Cu2ZnSnSe2S2 [P1] was studied in PBEsol, where its mass density equals 5.260 g/cm³, its mean nearest-neighbour distance equals 2.332 Å, its a-axis lattice constant equals 5.519 Å, its lattice constant b equals 5.526 Å, its c-axis length equals 6.749 Å and its mean nearest-neighbour (NN) distance of sulfur for a coordination number of 4 equals 2.331 Å.
Within PBE, Mn2PtNi9 [P4/mmm, no. 123] is found to have a mass density of 9.864 g/cm³, a mean nearest-neighbour distance of 2.527 Å, an a-axis lattice constant of 3.601 Å, a c-axis length of 10.81 Å and a mean nearest-neighbour (NN) distance of manganese for a coordination number of 12 of 2.534 Å.
Ba3SrSn4O12 [Im-3m, no. 229] was studied in PBEsol, where its mass density equals 6.939 g/cm³, its mean nearest-neighbour distance equals 2.228 Å, its a-axis lattice constant equals 8.234 Å, its mean nearest-neighbour (NN) distance of barium for a coordination number of 12 equals 2.921 Å and its mean nearest-neighbour (NN) distance of strontium for a coordination number of 12 equals 2.883 Å.
MnFeCo2B2 [Fmm2, no. 42] was studied in PBEsol, where its mass density equals 8.148 g/cm³, its mean nearest-neighbour distance equals 2.101 Å, its mean nearest-neighbour (NN) distance of iron for a coordination number of 15 equals 2.443 Å and its mean nearest-neighbour (NN) distance of manganese for a coordination number of 15 equals 2.445 Å.